Simulation summary

At the r2SCAN+rVV10 level, C₂H₅N₂Cl (Cmc2₁, no. 36) shows an electrons per atom (filled shells, Cl 3p) of 5.7 and a band centre from the valence band top (filled shells, Cl 3p) of -0.32 eV.
According to DFT (r2SCAN), Cu₂HfGa (Fm3̄m, no. 225) has an electrons per atom (filled shells, Cu 3d) of 9.6, a band centre from the Fermi level (filled shells, Cu 3d) of -4.13 eV, an electrons per atom (filled shells, Hf 5d) of 3.4, a band centre from the Fermi level (filled shells, Hf 5d) of -3.25 eV, an electrons per atom (filled shells, Ga 4s) of 1.1 and a band centre from the Fermi level (filled shells, Ga 4s) of -7.88 eV.
At the DFT (r2SCAN) level, RbNTeO₃F₄ (P1̄, no. 2) shows an electrons per atom (filled shells, Te 5p) of 1.5, a band centre from the valence band top (filled shells, Te 5p) of -4.92 eV, an electrons per atom (filled shells, O 2p) of 4.5, a band centre from the valence band top (filled shells, O 2p) of -2.98 eV, an electrons per atom (filled shells, F 2p) of 5.6 and a band centre from the valence band top (filled shells, F 2p) of -3.54 eV.
At the DFT (r2SCAN) level, MgHfZnSn (Pmmm, no. 47) shows an electrons per atom (filled shells, Hf 5d) of 3.8, a band centre from the Fermi level (filled shells, Hf 5d) of -2.31 eV, an electrons per atom (filled shells, Zn 3d) of 10, a band centre from the Fermi level (filled shells, Zn 3d) of -7.72 eV, an electrons per atom (filled shells, Sn 5s) of 1.5 and a band centre from the Fermi level (filled shells, Sn 5s) of -8.52 eV.
According to DFT (r2SCAN), Hf₃Zr₃AlBi₂ (P6̄2m, no. 189) has an electrons per atom (filled shells, Bi 6s) of 1.6, a band centre from the Fermi level (filled shells, Bi 6s) of -11.89 eV, an electrons per atom (filled shells, Bi 6p) of 3.7 and a band centre from the Fermi level (filled shells, Bi 6p) of -3.58 eV.
According to DFT (r2SCAN), CeCm4N5 (R-3m) has an electrons per atom (filled shells, Ce 5d) of 1.6, a band centre from the Fermi level (filled shells, Ce 5d) of -2.93 eV, an electrons per atom (filled shells, Ce 4f) of 1.0, a band centre from the Fermi level (filled shells, Ce 4f) of -1.10 eV, an electrons per atom (filled shells, Cm 6d) of 1.5 and a band centre from the Fermi level (filled shells, Cm 6d) of -2.95 eV.
At the DFT (r2SCAN) level, VPt₉In₂ (P4/mmm, no. 123) shows an electrons per atom (filled shells, V 3d) of 3.7, a band centre from the Fermi level (filled shells, V 3d) of -2.33 eV, an electrons per atom (filled shells, Pt 5d) of 9.0, a band centre from the Fermi level (filled shells, Pt 5d) of -3.41 eV, an electrons per atom (filled shells, In 5s) of 1.2 and a band centre from the Fermi level (filled shells, In 5s) of -6.43 eV.
At the DFT (r2SCAN) level, Ta₅NbW₆ (Immm, no. 71) shows an electrons per atom (filled shells, Ta 5d) of 4.0, a band centre from the Fermi level (filled shells, Ta 5d) of -2.13 eV, an electrons per atom (filled shells, Nb 4d) of 4.3, a band centre from the Fermi level (filled shells, Nb 4d) of -2.13 eV, an electrons per atom (filled shells, W 5d) of 5.0 and a band centre from the Fermi level (filled shells, W 5d) of -2.01 eV.